CaTiIr2Ge (I-4m2) by hybrid DFT (HSE06) => DOS near EF (about ±0.4 eV) 0.485 states/eV per atom
Ba2MgAg2 (P4/mbm), Ca_Mg, 1 of 6 replaced by hybrid DFT (HSE06) => DOS near EF (about ±0.4 eV) 0.615 states/eV per atom
Nb10Si7 (P-31m) by DFT (PBEsol) => DOS near EF (about ±0.4 eV) 0.496 states/eV per atom
MgMoRh2 (P4/mmm), Cd_Mg, 1 of 8 replaced by DFT (r2SCAN) => DOS near EF (about ±0.4 eV) 0.634 states/eV per atom
Ca2Ir4ZnGa3 (P-4m2), neutral Ga_Ir (site 3 of 3), 30-atom host supercell by hybrid DFT (HSE06) => DOS near EF (about ±0.4 eV) 0.323 states/eV per atom
FeNiAs (P-62m), Pt substituting for Ni, 1 in 9 by DFT (r2SCAN) (remark: not the ground state) => DOS near EF (about ±0.4 eV) 0.565 states/eV per atom, spin polarisation near the Fermi level -20.61 %, cell spin magnetic moment 24.71 μB, maximum site-projected spin moment 2.944 μB
rock-salt InAs by DFT (LDA) (remark: doubtful) => DOS near EF (about ±0.4 eV) 0.556 states/eV per atom
Nb5Ge2Sb (I4/mcm), neutral Sb_Nb (11-fold site), 32-atom host supercell by r2SCAN+SOC => DOS near EF (about ±0.4 eV) 0.521 states/eV per atom